Fe5Pt4Pd (space group P2/m) by GGA-PBEsol -> minimum nearest-neighbour distance 2.637 Å
CeRh2Ge2 (space group I4/mmm) by HSE -> calculated electronic band gap 0.00 eV
MgAu3Cu (space group No. 15) by r2SCAN+rVV10 -> density of states N(E) averaged over approximately EF ± 0.4 eV 0.282 states/eV per atom
Hf5ZrTi2N4 (space group P1), neutral Hf vacancy (site 4 of 4), 36-atom cell, from the pure elements by HSE (remark: doubtful: it includes the strain energy of another functional's geometry) -> formation enthalpy 4.12 eV
W3Mo5 (space group No. 99) by HSE -> density of states N(E) averaged over approximately EF ± 0.4 eV 0.407 states/eV per atom
Ni2SnTe2 (space group No. 194), isolated sheet, 1-layer by HSE06+D3(BJ) -> electron work function 5.23 eV
LaPt2Ni (space group No. 12), Zr_La defect (20-fold site), 1 out of 9 by WC -> density of states N(E) averaged over approximately EF ± 0.4 eV 0.764 states/eV per atom, net μ_spin per cell 0.005 μB, highest spin magnetic moment among all atomic sites 0.001 μB
NbNi2Al (space group No. 194), Ga_Al defect, 1 out of 8 by r2SCAN+SOC -> density of states N(E) averaged over approximately EF ± 0.4 eV 0.528 states/eV per atom
LaY3Hf3 (space group No. 38) by MS0 -> density of states N(E) averaged over approximately EF ± 0.4 eV 1.380 states/eV per atom, formation energy referenced to the I4/mmm phases of Y4Hf3 and La4Hf3 3.346 meV per atom
Sc3AsTe(100) surface (space group No. 11), t_film = 12.8 Å by r²SCAN -> density of states N(E) averaged over approximately EF ± 0.2 eV 0.915 states/eV per atom
Li2ZnSiS4(100) surface (space group No. 82), t_film = 13.8 Å by HISS (remark: doubtful: it includes the strain energy of another functional's geometry) -> surface energy σ 0.61 J m-2
yttrium tetraboride(101) surface (space group No. 127), t_film = 5.2 Å by optB88-vdW -> calculated electronic band gap 0.00 eV [measured: bulk YB4 (tetragonal, P4/mbm): band gap 0 eV (a metal, no gap)]